crystal, space group, system, method, remark, result
non-polar orthorhombic (Pbcn) ZrO2 with Se on 3.12% of the anion sites, -, "Zr32O62Se2 supercell, cell shape and volume relaxed to zero stress", r2SCAN+rVV10, -, volume per cation site 37.42 Å³
layered hexagonal (held flat) Al0.75Sc0.25N with Ca on 2.08% of the cation sites and Si on 2.08% of the cation sites, -, "stress-free, one quasi-random Al34Sc12SiCaN48 cell", HSE06 on r2SCAN+rVV10 geometries, not checked against measurements, energy relative to the wurtzite phase 123.2 meV per formula unit
bare GaN(10-10) slab, -, "etch step CF3I(g) → CF3 (on 1 Ga) + I (on 1 Ga), where the CF3 is held only through its F, with no bond from its C to the surface (CF3I breaking its C-I bond), lateral cell size: 0.99 nm²", RPBE//r2SCAN+rVV10, not checked against measurements, adsorption energy before reaction (negative if bound) -0.30 eV
"t-HfO2 (100) slab in vacuum (P42/nmc, 8 cation layers)", -, "indexed with a = 3.6 Å, b = 3.6 Å, c = 5.2 Å, (2×1) surface cell, unpassivated", r2SCAN+rVV10, not checked against measurements; it may have no barrier to the lower form; only metastable, effective coordination number in cation layer 1 (counted from the face with the higher vacuum level) 4.6; effective coordination number in cation layer 2 (counted from the face with the higher vacuum level) 6.5; effective coordination number in cation layer 3 (counted from the face with the higher vacuum level) 6.5; effective coordination number in cation layer 4 (counted from the face with the higher vacuum level) 6.7; effective coordination number in cation layer 5 (counted from the face with the higher vacuum level) 6.6; effective coordination number in cation layer 6 (counted from the face with the higher vacuum level) 6.9
"MoCl5 adsorbed on a free monolayer of MoS2, with one top S in 16 missing", -, "coverage 0.72 per nm², intact", r2SCAN+rVV10, "the gap nearly closes, so it's sensitive to the cell and method; at best metastable, as a reacted form is lower in r2SCAN+rVV10", shortest nonbonded distance from adsorbate Mo to surface S 4.04 Å; largest change in Mo-Cl bond length on adsorption 0.018 Å
amorphous In-Ga-Zn oxide (In:Ga:Zn = 4:1:1), -, "In atom (bonded to 6 O; 3.43 Å from the defect) at interstitial H (charge -1; as H on metal; nearest metals In at 1.8 Å, In at 3.1 Å, In at 3.4 Å, In at 3.5 Å and In at 3.5 Å)", HSE06 on r2SCAN geometries, "such values missed their lab check, which had only other elements; a learned potential made the glass; usually not the lowest form at this charge", quadrupole coupling C_Q of ¹¹⁵In 201 MHz
H interstitial near the interfaces of Hf0.5Zr0.5O2 on SiO2 on Si(001), -, "0.3 Å into the amorphous SiO2 from interface 4, the lower (001) face of Si against SiO2, bonded to 1 O at charge +1, bonded to 1 Si at charge -1, Fermi level at the VBM of Si, against H2 molecules", r2SCAN, one site in one model; its depth differs with its charge; not checked against measurements, formation energy (charge +1) 0.68 eV
interstitial H in amorphous In-Ga oxide (In:Ga = 3:1), -, mean over 3 sites with 1 In + 1 Ga around the site, HSE06, "a learned potential made the glass; probably too shallow; leaves out levels buried in the valence band; some of its traps are shallow in r2SCAN, and may ionise in a larger cell", filled Kohn-Sham level of H relative to the conduction band minimum (charge -1) -1.66 eV
one additional C atom incorporated in an amorphous Ru80P20 matrix, -, "in one cell, at the highest saddle of the easiest endless path, with nearby atoms Ru 1.87, Ru 1.91, Ru 2.09, Ru 2.16, Ru 2.26, Ru 2.36 Å away", r2SCAN, a learned potential made the glass, Bader charge of C -0.75 e; rough partial volume of C 9.2 Å³; largest displacement of a host atom (one of Ru) 0.64 Å
C, Fd-3m, "Y on C's site, charge 0, spin 1/2, about Cs symmetry, nucleus: C with 4 C at 1.50 to 1.59 Å and 1 Y at 2.39 Å, 1.5 Å from the atom with the most spin, mean of 2 alike", r2SCAN on HSE06 geometries, in a test radical the isotropic part was over 25% off the all-electron value, isotropic ¹³C hyperfine coupling a -12.0 MHz; axial ¹³C hyperfine coupling b (A∥ = a + 2b) 1.20 MHz
antipolar orthorhombic (Pbca) ZrO2 with Ce on 6.25% of the cation sites, -, "clamped to the polar phase's (001) plane at +3% biaxial strain, in its own lowest orientation, one quasi-random Zr30Ce2O64 cell", PBEsol, not checked against measurements, energy relative to the polar Pca21 film -14.4 meV per formula unit
perovskite (CaTiO3)_8 containing 1 Ca-site Ba and 1 Ti-site Zr, -, "one SQS supercell relaxed to zero stress, P1 symmetry, pseudocubic a ≤ b ≤ c", PBEsol, not checked against measurements, lattice constant a 3.840 Å; lattice constant b 3.888 Å; lattice constant c 3.890 Å; volume per formula unit 58.08 Å³